{"formula": "B2Ba2MgS6(100) surface", "sg": "C2/m", "case": "top layer S, then Ba", "xc": "r²SCAN", "out-of-plane displacement of outer sulfur atoms (positive away from the slab centre) [angstrom]": 0.10}
{"formula": "BaRuO4F", "sg": "P-1", "case": "(010) surface, ending in O over O", "xc": "r²SCAN", "out-of-plane displacement of outer oxygen atoms (positive away from the slab centre) [angstrom]": 0.03}
{"formula": "GeK4P4S12(11-1) surface", "sg": "C2/c", "case": "top layer S, then half a plane of K, S, S and K", "xc": "r2SCAN+rVV10", "out-of-plane displacement of outer sulfur atoms (positive away from the slab centre) [angstrom]": -0.06}
{"formula": "WOF3", "sg": "P212121", "case": "(100) surface, ending in F (out of OF) over F, F, W, O (out of OF), OF, W, F, F, F, F, W, OF and OF", "xc": "r2SCAN+U", "out-of-plane displacement of outer fluorine atoms (positive away from the slab centre) [angstrom]": 0.21}
{"formula": "Ca2GaPt2(11-1) surface", "sg": "C2/c", "case": "top layer CaGa, then Pt", "xc": "r²SCAN", "out-of-plane displacement of outer calcium atoms (positive away from the slab centre) [angstrom]": -0.07, "out-of-plane displacement of outer gallium atoms (positive away from the slab centre) [angstrom]": -0.15}
{"formula": "TiB", "sg": "Pnma", "case": "(101) surface, ending in Ti over Ti and B", "xc": "r²SCAN", "out-of-plane displacement of outer titanium atoms (positive away from the slab centre) [angstrom]": -0.20}
{"formula": "Y3Cu2", "sg": "Cmmm", "case": "(110) surface, ending in Y over Cu", "xc": "r²SCAN", "out-of-plane displacement of outer yttrium atoms (positive away from the slab centre) [angstrom]": -0.15}
{"formula": "NaAu(CN3S2)2·3H2O(100) surface", "sg": "P-1", "case": "top layer HO (out of NSHO2), then 2 H (out of N2H2), 2 N (out of N2H2), NSO (out of NSHO2) and N", "xc": "r2SCAN+rVV10", "out-of-plane displacement of outer oxygen atoms (positive away from the slab centre) [angstrom]": -0.66, "out-of-plane displacement of outer hydrogen atoms (positive away from the slab centre) [angstrom]": -0.93}
{"formula": "AsNpS(010) surface", "sg": "P2_1/m", "case": "top layer AsNpS, then AsNpS", "xc": "r²SCAN", "out-of-plane displacement of outer neptunium atoms (positive away from the slab centre) [angstrom]": -0.27, "out-of-plane displacement of outer arsenic atoms (positive away from the slab centre) [angstrom]": -0.09, "out-of-plane displacement of outer sulfur atoms (positive away from the slab centre) [angstrom]": 0.08}
{"formula": "CaIn2Rh2(110) surface", "sg": "P4/mbm", "case": "top layer half a plane of Ca, then RhIn", "xc": "r²SCAN", "out-of-plane displacement of outer calcium atoms (positive away from the slab centre) [angstrom]": -0.14}
{"formula": "AgAl2CuS4(102) surface", "sg": "I-42m", "case": "top layer S, then AgCuAl2S2", "xc": "r²SCAN", "out-of-plane displacement of outer sulfur atoms (positive away from the slab centre) [angstrom]": 0.39}
{"formula": "BiIn2S4(110) surface", "sg": "P4/nnc", "case": "top layer half a plane of Bi, then S", "xc": "r2SCAN+rVV10", "out-of-plane displacement of outer bismuth atoms (positive away from the slab centre) [angstrom]": -0.36}
{"formula": "MgNiO3(100) surface", "sg": "Pnma", "case": "top layer 2 O, then Mg", "xc": "r2SCAN+U", "out-of-plane displacement of outer oxygen atoms (positive away from the slab centre) [angstrom]": -0.17}
{"formula": "MnO4Ti(10-1) surface", "sg": "P2_1/c", "case": "top layer 2 O, then MnTi", "xc": "r2SCAN+U", "out-of-plane displacement of outer oxygen atoms (positive away from the slab centre) [angstrom]": 0.02}
{"formula": "hafnium(IV) selenite(011) surface", "sg": "P2_1/c", "case": "top layer O, then Se and O", "xc": "r²SCAN", "out-of-plane displacement of outer oxygen atoms (positive away from the slab centre) [angstrom]": -0.26}
{"formula": "C4Hf3Ta(0001) surface", "sg": "R-3m", "case": "top layer half a plane of Ta, then C", "xc": "r²SCAN", "out-of-plane displacement of outer tantalum atoms (positive away from the slab centre) [angstrom]": -0.29}
{"formula": "In2S3Sn2(110) surface", "sg": "C2/c", "case": "top layer In, then S", "xc": "r2SCAN+rVV10", "out-of-plane displacement of outer indium atoms (positive away from the slab centre) [angstrom]": -0.58}
{"formula": "CaMg3N4Si(001) surface", "sg": "I4_1/a", "case": "top layer Ca, then N", "xc": "r²SCAN", "out-of-plane displacement of outer calcium atoms (positive away from the slab centre) [angstrom]": -0.26}
{"formula": "barium selenite(11-1) surface", "sg": "P2_1/m", "case": "top layer O, then SeO", "xc": "r²SCAN", "out-of-plane displacement of outer oxygen atoms (positive away from the slab centre) [angstrom]": -0.08}
{"formula": "Ba3MnN3(10-10) surface", "sg": "P6_3/m", "case": "top layer Ba, then N", "xc": "r²SCAN", "out-of-plane displacement of outer barium atoms (positive away from the slab centre) [angstrom]": -0.19}
{"formula": "iron orthovanadate-II(001) surface", "case": "top layer half a plane of Fe, then O", "xc": "r2SCAN+U", "out-of-plane displacement of outer iron atoms (positive away from the slab centre) [angstrom]": -0.14}
{"formula": "D022 Pd3V(112) surface", "sg": "I4/mmm", "case": "top layer Pd3V, then Pd3V", "xc": "r²SCAN", "out-of-plane displacement of outer palladium atoms (positive away from the slab centre) [angstrom]": 0.02, "out-of-plane displacement of outer vanadium atoms (positive away from the slab centre) [angstrom]": -0.15}
{"formula": "Co2P2U(112) surface", "sg": "P4/nmm", "case": "top layer Co, then P", "xc": "r²SCAN", "out-of-plane displacement of outer cobalt atoms (positive away from the slab centre) [angstrom]": -0.71}
{"formula": "Au2InGa2", "sg": "P63/mmc", "case": "(10-11) surface, ending in Ga over InGa", "xc": "r²SCAN", "out-of-plane displacement of outer gallium atoms (positive away from the slab centre) [angstrom]": -0.25}
{"formula": "ordered SrSn0.5Ge0.5(100) surface", "sg": "P2_1/m", "case": "top layer Sn, then Sr", "xc": "r²SCAN", "out-of-plane displacement of outer tin atoms (positive away from the slab centre) [angstrom]": -0.02}
{"formula": "CaIn4Pd(010) surface", "sg": "Cmcm", "case": "top layer half a plane of In, then In", "xc": "r²SCAN", "out-of-plane displacement of outer indium atoms (positive away from the slab centre) [angstrom]": -0.19}
{"formula": "O-form phosphoric anhydride(010) surface", "case": "top layer half a plane of O, then O and P", "xc": "r²SCAN", "out-of-plane displacement of outer oxygen atoms (positive away from the slab centre) [angstrom]": 0.11}
{"formula": "CrB-type HfAl", "sg": "Cmcm", "case": "(021) surface, ending in Al over Hf", "xc": "r²SCAN", "out-of-plane displacement of outer aluminum atoms (positive away from the slab centre) [angstrom]": 0.01}
{"formula": "ZnO", "sg": "P63mc", "case": "(11-20) surface, ending in ZnO over ZnO", "xc": "r²SCAN", "out-of-plane displacement of outer zinc atoms (positive away from the slab centre) [angstrom]": -0.22, "out-of-plane displacement of outer oxygen atoms (positive away from the slab centre) [angstrom]": 0.01}
{"formula": "AgAlCd2O4(101) surface", "sg": "I-42m", "case": "top layer half a plane of Ag, then O", "xc": "r²SCAN", "out-of-plane displacement of outer silver atoms (positive away from the slab centre) [angstrom]": -0.63}
{"formula": "Cu2MnSiSe4", "sg": "Pmn21", "case": "(120) surface, ending in CuSe over MnSe and Se", "xc": "r²SCAN", "out-of-plane displacement of outer copper atoms (positive away from the slab centre) [angstrom]": -0.67, "out-of-plane displacement of outer selenium atoms (positive away from the slab centre) [angstrom]": -0.03}
{"formula": "La2RhGa", "sg": "P21/m", "case": "(10-1) surface, ending in 2 La over Rh", "xc": "r²SCAN", "out-of-plane displacement of outer lanthanum atoms (positive away from the slab centre) [angstrom]": 0.01}